First-principles data

* gaseous CuCl(PH3)⁺, doublet, cation of: chloro(phosphine)copper: ωB97X-D3(BJ) R_Cu–Cl 2.065 Å, R_Cu–P 2.276 Å, Cl–Cu–P interatomic angle 152 deg
* gas-phase reaction Hf(CH3O)3Cp + Si(NH2)4 → Hf(NHSi(NH2)3)(CH3O)2Cp + CH3OH, second reactant: a molecular model of an amino group; surface modeled: silicon nitride: transition-state theory with Eckart tunneling on PW6B95-D3(BJ)//ωB97X-D3(BJ) (remark: not checked against measurements; another of the model's groups binds in the highest saddle, which may lie too low; overstated, as the saddle lies below the reactants) log₁₀ of the second-order rate constant (cm³ molecule⁻¹ s⁻¹) in the infinite-pressure limit at 100 °C -17.5, log₁₀ of the second-order rate constant (cm³ molecule⁻¹ s⁻¹) in the infinite-pressure limit at 200 °C -17.4, log₁₀ of the second-order rate constant (cm³ molecule⁻¹ s⁻¹) in the infinite-pressure limit at 300 °C -17.2, log₁₀ of the second-order rate constant (cm³ molecule⁻¹ s⁻¹) in the infinite-pressure limit at 400 °C -17.1
* reaction TiCpCl* → TiCl* + (Cp)* on Si-terminated C49-TiSi2(021) (axes a < c < b): harmonic transition-state theory on optB88-vdW//rev-vdW-DF2 (remark: the same calculation in rev-vdW-DF2 missed its lab check on barriers; the surface itself rearranges; the barrier may be far too high, as the path may not begin at the reactant's lowest pose; DFT didn't follow the whole path) decadic logarithm of the forward rate coefficient in s⁻¹ at 200 °C -1.3, decadic logarithm of the forward rate coefficient in s⁻¹ at 300 °C 1.4, decadic logarithm of the forward rate coefficient in s⁻¹ at 400 °C 3.2
* a-InGaO (In:Ga = 2:1), Ga atom (neighbours O at 1.84, 1.85, 1.85 and 1.95 Å; nearest metal In at 3.13 Å), pristine structure from quench run 2: r2SCAN ΔSCF (remark: not checked against measurements; a learned potential made the glass) ΔE<sub>B</sub>(Ga 2p) with respect to the pristine-film Ga average 0.06 eV
* ordered Hf<sub>0.5</sub>Zr<sub>0.5</sub>O<sub>2</sub> in Pc, interstitial nitrogen atom (N<sub>i</sub>), polar orthorhombic phase, Hf and Zr in alternate (001) planes, charge +1, atom: O with 1 N at 1.41 Å, 2 Zr at 2.13 to 2.26 Å and 1 Hf at 2.62 Å, 1.4 Å from the defect: r2SCAN ΔSCF (remark: such values missed their lab check) O 1s binding energy shift with respect to the corresponding site in the pristine bulk 2.34 eV, ΔE<sub>B</sub>(O 1s) relative to the perfect-crystal O site average 2.12 eV, initial-state contribution to the O 1s core-level shift relative to the same site in the perfect crystal 2.18 eV, core-hole screening component of the oxygen 1s XPS chemical shift vs. the same crystallographic site in the defect-free crystal 0.16 eV
* Sr4In2N in I41/amd, r2SCAN structure: HSE06 + Boltzmann transport with a constant relaxation time (remark: the same calculation in r2SCAN missed its lab check on Hall coefficients for a constant mean free path; so anisotropic that a polycrystal's value can lie far from the mean) normal Hall coefficient at 295 K (low field along a, negative for n-type conduction) 22.1 ×10⁻¹⁰ m³/C, ordinary Hall resistivity per unit field ρ<sub>H</sub>/B at 295 K for weak B along c (negative for electron-like conduction) 5.76 ×10⁻¹⁰ m³/C, ordinary ⟨R<sub>H</sub>⟩ (295 K, B → 0, orientation average) 16.6 ×10⁻¹⁰ m³/C
* non-crystalline Si<sub>3</sub>N<sub>4</sub> with 4.3 surface NH<sub>2</sub> and 4.3 surface NH per square nanometer, tetrakis(dimethylamido)hafnium adsorbed on a full inhibitor layer of butyltrihydroxysilane (bound by Si(nBu)(OH)3 + NH2* → SiC4H11O3* + NH3; 3.4 per nm²), 1.16 nm² supercell, gas pressure 10 Pa: transition-state theory on ωB97M-V//r2SCAN+rVV10 (remark: not checked against measurements; one patch of a glass that a learned potential made; the slab has a lower form; with estimated vibrations) log10 θ<sub>eq</sub> of the intact molecule at 250 °C, neglecting reactions -7.2
* W_6 cluster adsorbed on the α-cristobalite SiO<sub>2</sub>(101) surface at a coverage of 4.9 single silanols/nm²: r2SCAN+rVV10 (remark: this method missed its lab check; reactions weren't searched for, so a lower one may exist) energy of the configuration with broken surface bonds relative to the lowest-energy intact one -4.19 eV
* O-covered Ir(111) (0.25 ML, fcc sites, 2×2), C atom (bonded to 3 H and O) of intact adsorbed MeOH, θ = 0.98 nm⁻²: r2SCAN on r2SCAN+rVV10 geometries Bader atomic charge q(C) in the electronic ground state 0.42 e, Bader atomic charge q(C) in the core-hole final state, hole charge counted -0.64 e, increase in the adsorbate's Bader electron population with the core hole (an overestimate of the charge transfer) 0.33
* monoclinic ZrO2 in P21/c, Co on Zr's site, net spin 5 μB at charge 0 and 4 μB at charge -1: HISS (remark: this method missed its lab check) trap level E<sub>t</sub> − E<sub>v</sub> (0/-) 1.47 eV, trap depth E<sub>c</sub> − E<sub>t</sub> (0/-) 4.66 eV
* amorphous In-Ga-Zn-O (In:Ga:Zn = 2:1:3), In atom (bonded to 6 O at 2.03 to 2.39 Å), pristine structure from quench run 2: HSE06 on r2SCAN geometries (remark: such values missed their lab check, which had only other elements; a learned potential made the glass; the sign means little, as η is near 1) ¹¹⁵In NMR quadrupolar coupling parameter C_Q 219 MHz
* Si in Fd-3m, Co interstitial at the (111) ISF, net charge +1 e: r2SCAN meta-GGA (remark: not checked against measurements) segregation energy for the most stable site in the planar fault, with negative values meaning binding 0.006 eV, E<sub>seg</sub> at the most stable site near the fault, negative for binding -0.002 eV
* a free-standing (110) film of 8 cation layers cut from monoclinic (P21/c) HfO2, with 3 × (O replaced by NH) on each face per 38 Å² cell: r2SCAN+rVV10 (remark: not checked against measurements) mean bond length of N bound to 4 cations (inside the film) 2.12 Å, mean Bader charge of N bound to 4 cations (inside the film) -1.68 e
* wurtzite ZnO, interstitial hydrogen atom (H<sub>i</sub>), [defect] = 1×10²⁰ cm⁻³, q = +1, ignoring scattering from mobile carriers: HSE06 (partly with r2SCAN force constants) + T-matrix and Boltzmann transport (remark: the same calculation in r2SCAN missed its lab check on dopants that give free carriers; the defect's scattering is probably a little low; rough, as an atom is too loosely held to be harmonic) mean defect scattering rate of 1.5 THz phonons 61 ns⁻¹, mean defect scattering rate of 2 THz phonons 120 ns⁻¹, mean defect scattering rate of 3 THz phonons 59 ns⁻¹, mean defect scattering rate of 4 THz phonons 57 ns⁻¹
* hydrogenated amorphous SiCN with 39 atomic percent hydrogen (simulated as Si<sub>36</sub>N<sub>22</sub>C<sub>28</sub>H<sub>54</sub>), one N2 molecule, diffusion bottleneck in a single cell, its center 1.78 Å from the closest atom of the guest-free glass, closest contact d(N–H) = 2.41 Å: PBE0-D3(BJ) on r2SCAN+rVV10 geometries (remark: not checked against measurements; the glass is a bond-switching model; the top is approximate, as no saddle converged) E<sub>a</sub> for permeation (highest transition state on the easiest route through the glass vs. the free gas) 0.13 eV, migration energy E<sub>m</sub> (deepest site to the peak of the lowest-barrier path across the glass) 0.39 eV
* CH<sub>2</sub>C(CH<sub>2</sub>)NC(CH<sub>2</sub>)N* → CH<sub>2</sub>C(CH<sub>2</sub>)N* + CH<sub>2</sub>CN* reaction on nickel-terminated δ-Ni<sub>2</sub>Si(100) (axes b < a < c): RPBE//rev-vdW-DF2 (remark: not checked against measurements) surface reaction energy ΔE, each adsorbate in its own cell -0.77 eV
* surface step SiI* + H* → HI* + Si* over Si-terminated Mo<sub>5</sub>Si<sub>3</sub>(110): harmonic transition-state theory on RPBE//rev-vdW-DF2 log10(k<sub>f</sub>/s⁻¹) at 200 °C, per site at unit coverages -6.3, log10(k<sub>f</sub>/s⁻¹) at 300 °C, per site at unit coverages -2.9, log10(k<sub>f</sub>/s⁻¹) at 400 °C, per site at unit coverages -0.4, log10 of the reverse rate coefficient in s⁻¹ per surface site at 300 °C, for unit coverages of the reacting species 11.9
* wurtzite AlN doped with 2.08% B on the cation sites, stress-free, Al<sub>47</sub>BN<sub>48</sub> SQS supercell, one configuration: r2SCAN+rVV10 ECN(Al) 4.0, mean bond length of aluminum atoms 1.887 Å, ECN(B) 4.0, mean bond length of boron atoms 1.670 Å, ECN(N) 4.0, mean bond length of nitrogen atoms 1.879 Å
* formation of Co(C<sub>2</sub>H<sub>5</sub>)I(CO)<sub>3</sub> from Co(CO)<sub>3</sub> and CH<sub>3</sub>CH<sub>2</sub>I by gas-phase oxidative addition: ωB97X-D3(BJ) (remark: the path may end in a higher isomer of the product) Δ<sub>r</sub>S(298 K, 1 bar) -161.7 J/(mol K), ZPE correction to ΔH<sub>rxn</sub> 2.7 kJ mol⁻¹
* single Li atom on freestanding pristine monolayer 1T-SnS<sub>2</sub>: RPBE on r2SCAN+rVV10 geometries (remark: the same calculation in r2SCAN+rVV10 missed its lab check) E<sub>sheet</sub> + E<sub>free</sub> atom − E<sub>sheet</sub>+atom at the most stable site 2.50 eV, relative energy of the permeation transition state (reference: isolated atom) 0.11 eV
* gas-phase dissociative ionization e⁻ + Hnacnac → CH3NHCCHC(CH3)NCH3 + CH3⁺ + 2 e⁻, parent molecule: N,N'-dimethyl-2,4-pentanediimine (enamine): ωB97M-V//ωB97X-D3(BJ) E<sub>th</sub> (thermochemical, 0 K) 14.04 eV
* Ge in Fd-3m, interstitial K at the extrinsic stacking fault on (111), charge +1: r2SCAN (VASP) (remark: not checked against measurements) ΔE<sub>seg</sub> (most stable site in or adjacent to the fault, < 0 if bound) -1.287 eV
* adsorbate-free TiN(100), recoil ejection of N from the surface, topmost N, bonded to 5 Ti atoms of the slab, initial velocity along the outward normal, 0.71 nm² supercell, T = 0 K: r2SCAN molecular dynamics (remark: not checked against measurements) E<sub>th</sub> for recoil ejection 9.38 eV, ratio of the threshold recoil energy T<sub>th</sub> to the fixed-atom removal energy E<sub>rem</sub> 1.12
* the reaction CHC(O)CHCCHC* → CCHCCHCO* + CH* on Ru(0001): rev-vdW-DF2 (remark: this method missed its lab check) forward activation barrier from the adsorbed reactant 0.28 eV